DFT results

* CaLa2O2(101) slab in I4/mmm, #139, 12.0 Å film: HSE12 vacuum work function 1.95 eV
* YPtAg2 in I4/mmm, (100) surface, 6.0 Å film: HSE06 electronic DOS in a window of about ±0.2 eV centered on the Fermi energy 0.468 states/eV per atom
* InGa3Al2Sb6 in C2, #5: GW (G0W0 from HSE06) calculated maximum gap around the Fermi energy 1.255 eV, calculated HOMO-LUMO gap 1.255 eV
* BaSrMg4 in F-43m, #216, neutral magnesium vacancy, 24-atom cell: r²SCAN electronic DOS in a window of about ±0.4 eV centered on the Fermi energy 0.786 states/eV per atom
* IrPt4Ni5 in P4/mmm, #123: HSE06 calculated band gap 0.00 eV
* InGa5AlAs7 in R3m, #160, neutral arsenic vacancy (site 4 of 7), 42-atom cell: r²SCAN (remark: doubtful) total spin moment per cell 0.111 Bohr magnetons, largest local spin magnetic moment μ_spin 0.019 Bohr magnetons
* SrAu2P(100) slab in I-4m2, #119, 6.5 Å film: HSE06 (remark: doubtful: it includes the strain energy of another functional's geometry) surface energy σ 0.76 J m-2
* Hf2Zr3Se4Te6 in Cm, #8, nanosheet, 2 layers: r2SCAN+D3(BJ) mean distance to the closest neighbouring atom 2.757 Å, thickness between the outermost atoms 10.34 Å, mean interlayer distance 6.639 Å